Calculated properties

crystal & symmetry & system & theory & defect formation energy [eV] \\
\hline
TiNi$_7$ & P$\bar{6}$m2 & neutral Ni vacancy (site 1 of 3), in the nickel-rich limit, using a cell of 24 atoms & SevenNet-0 (machine-learned potential) & 1.50 \\